DFT results

Formula & Space group & Case & Functional & Magnetic moment [μB per atom] & expt. \\
\hline
Mn$_{2}$ZnSe$_{4}$ & Fd-3m & [001] axis strained by +1.5%, remaining dimensions unchanged & PW91 & 1.1 & - \\
Sn$_{2}$InCuO$_{6}$ & Amm2 & - & GGA-PBEsol & 0.0 & - \\
VAlO$_{2}$Se$_{2}$ & Cmmm & - & GGA-PBEsol & 0.2 & - \\
Ba2H6CoO6 & P21/c & - & r²SCAN & 0.2 & - \\
AlMnLa$_{2}$O$_{6}$ & P4/mmm & under 8 GPa & GGA-PBE & 0.3 & - \\
low-temperature 2H-MnBaO$_{3}$ & - & [0001] axis strained uniaxially by +1% & GGA-PBEsol & 0.6 & - \\
CoRh & P-6m2 & - & r²SCAN & 1.4 & - \\
RuPt$_{2}$CoSi$_{4}$ & Pm & under 4.5 GPa & GGA-PBEsol & 0.0 & - \\
Ir$_{4}$FeCrGe$_{2}$ & R-3m & - & PW91 & 0.9 & - \\
TaFeBa$_{2}$O$_{6}$ & P4/mmm & [001], [110] shear strain component = +4.5% & DFT-LDA & 0.3 & - \\
LiNbO3-type TiMnO$_{3}$ & - & under 4 GPa & GGA-PBEsol & 0.0 & - \\
L12 Fe$_{3}$Pd & - & - & r²SCAN & 2.3 & - \\
gamma′-Ni$_{4}$N & - & - & r²SCAN & 0.4 & - \\
ZrTi2TaVN5 & Imm2 & -1.5% uniaxial strain along [001] & DFT-LDA & 0.0 & - \\
SnCoLa$_{2}$O$_{6}$ & Fm-3m & under 10 GPa & PBEsol+U & 0.3 & - \\
VNbO$_{4}$ & I4$_{1}$md & [001] axis strained by -4.5%, remaining dimensions unchanged & GGA-PBEsol & 0.3 & - \\
HfTi$_{2}$SrO$_{6}$ & R32 & - & r²SCAN & 0.2 & - \\
SnCoRu$_{2}$ & Pm-3m & - & optB88-vdW & 0.6 & - \\
RuTiSr$_{2}$O$_{6}$ & I4/m & [001] axis strained uniaxially by -1.5% & GGA-PBE & 0.2 & - \\
NiCoFeMn & P4mm & at the lattice parameters of MnFePdNi & r²SCAN & 1.5 & unstrained NiCoFeMn (fcc, Fm-3m): saturation moment per atom = 0.19 μB (as-cast, not at 0 K) \\
rock-salt ErSb & Fm-3m & under biaxial strain of -2% in the (111) plane & GGA-PBE & 1.3 & - \\
FeMnLi$_{2}$O$_{4}$ & P2 & under biaxial strain of -0.5% in the (001) plane & GGA-PBE & 0.0 & - \\
NiCoSi$_{2}$ & Pmm2 & [001], [010] shear strain component = +1.5% & r²SCAN & 0.1 & - \\
GaFe$_{2}$ & Cmmm & - & GGA-PBE & 0.0 & - \\